Simulation summary

RPBE//rev-vdW-DF2 run on the reaction Al(CH3CH(CH2)CH3)(Me-amd)* → Al(CH3CH(CH2)CH3)* + Me-amd* on Al/Ru-terminated RuAl(110), Me-amd: N,N'-dimethylacetamidinate (remark: this method puts whole depositions too far uphill) finished: reaction energy with each species adsorbed separately = -0.24 eV
r2SCAN+rVV10//rev-vdW-DF2 run on reaction SiN(CH3)2* + H* → HN(CH3)2* + Si* on Si/Ti-terminated Ti5Si3(0001) (remark: not checked against measurements; run without spin, with rev-vdW-DF2's change with spin added; the program warned about an electronic state) finished: reaction energy with each species adsorbed separately = 1.33 eV
optB88-vdW//rev-vdW-DF2 run on splitting of surface-bound N2H4 into 2 surface-bound NH2 fragments on iridium(211) with a pre-existing fluorine coverage of 12.8 atoms per nm², surface cell area 1.09 nm² (remark: not checked against measurements; the layer rearranges into a higher form than its reference, and a lower one may exist) finished: reaction energy with each species adsorbed separately = 0.01 eV
HSE06-D3(BJ)//r2SCAN+rVV10 run on Ge(110) surface with its remaining dangling bonds terminated by H, reaction Cl* + H* → HCl(g) (recombinative desorption) at two top atoms that face each other across a trough (Ge-Cl and Ge-H), 1.36 nm² surface cell (remark: not checked against measurements) finished: reaction energy ΔE_r to the isolated products = 2.46 eV
r2SCAN+rVV10//rev-vdW-DF2 run on reaction Ni(CH2CHCH)* → Ni* + CH2CHCH* on Al/Ni-terminated NiAl(110) precovered with 6.4 Al(CH3) per nm², surface cell area 0.94 nm² (remark: this method puts whole depositions too far uphill; the layer rearranges into a higher form than its reference, and a lower one may exist; an adsorbed state may be short-lived) finished: reaction energy with each species adsorbed separately = -0.22 eV
ωB97M-V//r2SCAN+rVV10 run on bare monoclinic HfO2(-111), ligand transfer O* + WOF4 → O-WOF3* + F*, which hands F to a top Hf atom (originally bonded to 6 O), 1.31 nm² cell (remark: not checked against measurements; the ligand ends on another atom) finished: reaction energy from the separated reactants to the product, at the best site found = -3.30 eV
r2SCAN+rVV10//rev-vdW-DF2 run on hydrogen loss from adsorbed CH2C(CH2)N (CH2C(CH2)N* → CH2C(CH)N* + H*) on the Ni/Si-terminated NiSi(010) slab with bulk axes b < a < c (remark: not checked against measurements) finished: reaction energy with each species adsorbed separately = 0.51 eV
r2SCAN on r2SCAN+rVV10 geometries run on amorphous-phase Zn2SiO4, reaction Si-O + NH3 → Si-NH2 + H-O of one molecule with one Si-O bond, one site chosen for a low-lying TS, bond length 1.63 Å, attacked Si neighbors: 4 O, leaving O neighbors: 1 Si + 2 Zn, angles to the bond: 112°, 141° (remark: the same calculation in r2SCAN+rVV10 missed its lab check on reaction energies; a learned potential made the glass; other bonds change too; the search is unsure in glasses with a metal; the attacked bond doesn't fully break; includes a lasting rearrangement of the glass) finished: energy of the product minus that of the free molecule plus the empty glass = 0.54 eV
rev-vdW-DF2//r2SCAN+rVV10 run on amorphous AlOF, ligand transfer F* + Zn(C2H5)2 → C2H5* + ZnF(C2H5), which hands C2H5 to a top Al atom (originally bonded to 4 F and 2 O), 1.39 nm² cell (remark: not checked against measurements; one site of one small amorphous model; the ligand ends on another atom; the starting site has a lower form) finished: ΔE (most strongly bound state found → separated products) = 2.19 eV
HSE06-D3(BJ)//r2SCAN+rVV10 run on α-cristobalite SiO2(101) with 4.9 single silanols per nm², etch step (*O)SiF3 + HF(g) + NH3(g) → *OH + NH3(g) + SiF4(g) (HF breaking the last Si-O back bond, with NH3 as the proton's relay), 1.63 nm² cell (remark: not checked against measurements) finished: overall reaction energy (isolated reactants to isolated products) = 0.12 eV, ΔE_r for the most favorable site identified (isolated reactants → isolated products) = 0.05 eV, ΔE_rxn from isolated reactants to adsorbed products (before desorption) = -1.01 eV, energy cost of releasing both volatile products from the surface into the gas phase = 1.12 eV
rev-vdW-DF2 run on the reaction CH3CH2OH* + F* → CH3CH2O* + HF* on Pt(111) (remark: not checked against measurements) finished: reaction energy with each species adsorbed separately = -0.04 eV
optB88-vdW//rev-vdW-DF2 run on reaction Hf(NH2)Cp2Cl* → HfCp2(NH)Cl* + H* on Hf/N-terminated HfN(100) (remark: this method puts whole depositions too far uphill) finished: reaction energy with each species adsorbed separately = -0.03 eV
HSE06-D3(BJ)//r2SCAN+rVV10 run on α-Al2O3(0001) bearing 5.1 terminal OH and 5.1 bridging OH per nm² (hydroxylated), reaction O-H* + MgCp2 → O-Mg(C5H5)* + CpH (first ligand exchange), 1.37 nm² supercell (remark: not checked against measurements; other bonds change too) finished: overall reaction energy ΔE (isolated reactants → isolated products) = -1.14 eV, E(adsorbed products before desorption) − E(separated reactants) = -1.94 eV, energy required to desorb the gaseous product = 0.80 eV
RPBE//rev-vdW-DF2 run on N(CH3)2(a) → CH3NCH2(a) + H(a) on CoSi2(110)-Co/Si (remark: not checked against measurements) finished: reaction energy with each species adsorbed separately = 0.12 eV
RPBE//rev-vdW-DF2 run on reaction ZrCpCl3* + SiI3* → ZrCpCl2* + SiClI3* on Si-terminated ZrSi2(021) (axes c < a < b) (remark: this method puts whole depositions too far uphill) finished: reaction energy with each species adsorbed separately = 0.69 eV
HSE06-D3(BJ)//r2SCAN+rVV10 run on (2×1)-reconstructed Si(100) carrying one I on every dimer atom, etch step F(g) → F (on its neighbour Si), with none of the surface's bonds parted (the first reaction of F• near the Si-Si dimer bond of (*Si)2(*SiI)SiI), 1.18 nm² surface cell (remark: not checked against measurements; includes the strain of a crowded layer; its electronic state is in doubt) finished: reaction energy from the separated reactants to the product = -2.50 eV
r2SCAN+rVV10//rev-vdW-DF2 run on the reaction N2H4* → 2 NH2* on Ru(0001) precovered with 2.0 CH2CHCHCH2 per nm², 1.02 nm² cell (remark: not checked against measurements) finished: reaction energy with each species adsorbed separately = -2.04 eV
RPBE//rev-vdW-DF2 run on surface reaction TiF4* + SiI3* → TiF3* + SiFI3* on an Si-terminated (021) slab of C49-TiSi2 (axes a < c < b) (remark: this method puts whole depositions too far uphill; the surface itself rearranges; an adsorbate has partly split) finished: reaction energy with each species adsorbed separately = 0.15 eV
optB88-vdW//rev-vdW-DF2 run on cleavage of Al(CH3)2ClF* into Al(CH3)2F* + Cl* on a D0₂₃ ZrAl3(110) slab terminated by Al (remark: this method puts whole depositions too far uphill) finished: reaction energy with each species adsorbed separately = 0.01 eV
optB88-vdW//rev-vdW-DF2 run on formation of cyclo[C(CO)CHCHCHCH]* and H* from cyclo[C(CHO)CHCHCHCH]* on the Rh(100) facet (remark: not checked against measurements) finished: reaction energy with each species adsorbed separately = 0.09 eV
r2SCAN+rVV10//rev-vdW-DF2 run on the reaction Al(Me-amd)* → Al* + Me-amd* on Al/Cu-terminated θ-CuAl2(101), Me-amd: N,N'-dimethylacetamidinate (remark: this method puts whole depositions too far uphill) finished: reaction energy with each species adsorbed separately = 0.32 eV
RPBE//r2SCAN+rVV10 run on otherwise H-covered diamond(111), reaction F* + H* → HF(g) (recombinative desorption) at two neighbouring top atoms (C-F and C-H), 0.88 nm² cell (remark: not checked against measurements; a structure isn't fully relaxed) finished: reaction energy ΔE with the products at infinite separation = 3.02 eV
rev-vdW-DF2 run on H-elimination step Mo((CH3)3CN)2(N(CH3)2)2* → Mo((CH3)3CN)2(CH3NCH2)(N(CH3)2)* + H* on an Mo(110) surface carrying 24.0 B atoms nm⁻², surface cell area 1.75 nm² (remark: this method puts whole depositions too far uphill; the search may have missed a lower arrangement of the layer; the products may have a lower form, or attract) finished: reaction energy with each species adsorbed separately = -0.06 eV
r2SCAN+rVV10 run on porous organosilicate glass (SiCOH) with a CH3:Si ratio of 2:3 (Si27C18O45H54 model), reaction Si-O + CH3OH → Si-OCH3 + H-O of one molecule with one Si-O bond, at one Si–O–Si linkage of 128°, 1.64 Å breaking bond selected for a low-energy saddle point, target Si bonded to 3 O and 1 C, leaving O to 2 Si (remark: this method missed its lab check on reaction energies; the glass is a bond-switching model) finished: energy of the product minus that of the free molecule plus the empty glass = -0.37 eV